Formula; Symmetry; Method; Shear modulus (Hill average) [GPa]; Young's modulus (Hill average) [GPa]; Highest zone-centre vibration of the computed cell [cm⁻¹]; Poisson's ratio (Hill average); Longitudinal speed of sound in a polycrystal [km/s]; Transverse speed of sound in a polycrystal [km/s]
As3 Cd2 P1 Pb1 Si1; P1; SevenNet-0 (machine-learned potential); 8.92; 25.10; 409.9; 0.407; 3.244; 1.285